Calculated properties

r2SCAN meta-GGA run on PbLa2F8 [C2/m] finished: calculated least direct gap = 5.99 eV, calculated band gap with spin-orbit coupling = 5.39 eV
r2SCAN meta-GGA run on BaMnP2S8 [P-3, trigonal] finished: electron mass (in the ab plane) = 1.7 m_e, electron mass (along c) = 4.8 m_e